Calculated properties

[r2SCAN+U shifted to the HSE06 gap] CeMnO(AsO4) [C2/c, monoclinic]: RI (589 nm, ⊥ bc plane) = 1.67, RI at 589 nm (along c) = 1.78, b-axis refractive index at 589 nm = 1.78
[DFT (r2SCAN)] CuNbF6 [R-3, rhombohedral]: principal EFG component V_zz at the Cu site = 0.032 ×10²¹ V/m², Cu quadrupolar asymmetry parameter η_Q = 0.00, magnitude of C_Q(Cu) = 0.169 MHz, max. NQR freq. (Cu) = 0.085 MHz, principal EFG component V_zz at the Nb site = 0.21 ×10²¹ V/m², Nb quadrupolar asymmetry parameter η_Q = 0.00